r2SCAN predicts that layered perovskite K2ZnF4 has a net magnetization of 0.0 μB per atom.
Our DFT code (PBEsol) predicts that Si: the Si(001) surface with 2 O and 4 H added, and 2 Si removed, structure ef62c2 has an E − E_start of -5.37 eV.
RPBE predicts that the (10-11) TbNi3CuIn surface (space group R3m, no. 160) has a carbon adsorption energy calculated with the RPBE functional of 2.33 eV.
PBE gives CsPt3Ag2 (space group P6/mmm, no. 191) a net magnetization of 0.0 μB per atom.
Our DFT code (PBEsol) predicts that SiO2: α-quartz with 3 Ge and 1 O added, and 3 Si removed, in charge state −2, structure b4fe3c has an E − E_start of -0.83 eV.
r2SCAN gives RhB (space group P-6m2, no. 187) an average volume per atom of 10 Å3/atom.
RPBE predicts that the (001) Ho2NiAuSb2 surface (space group P-4m2, no. 115) (remark: relaxed again to a volume 9% larger than its try's) has a carbon adsorption energy calculated with the RPBE functional of 3.76 eV, a DFT-RPBE CH3 adsorption energy of 0.54 eV and a ΔE(*C) − ΔE(*CH3) (GGA-RPBE) of 3.22 eV.
r2SCAN+rVV10 gives PbAuBr3 (space group P21/c) a density ρ of 7.12 g/cc, an energy relative to competing phases of 44 meV atom⁻¹ and a cohesive energy (E_coh) of 2.91 eV per atom.
r2SCAN gives Al2O2Te (space group Cmmm, no. 65) an enthalpy of formation of -1.9 eV per atom.
VASP (PBEsol with hybrid band edges) predicts that GaP grown in a hydrogen ambient (10^−2 bar, 850 °C, anion share 0.25) with Zn at a doping level of 10^16.8 cm⁻³ and given a post-growth anneal at 500 °C (remark: an upper limit) has a log₁₀ of the charge carried by compensating defects in e per cm³ of 12.
Our DFT code (PBEsol) gives Ir on BO2-ended BaZrO3 at −1.5% strain, with Ti in its skin an EOT of the interfacial dead layer of 0.421 Å of SiO₂ and a work of separation of 3.47 J/m^2.
PBE predicts that BaGa (space group Cmcm, no. 63) has a net magnetization of 0.0 μB per atom.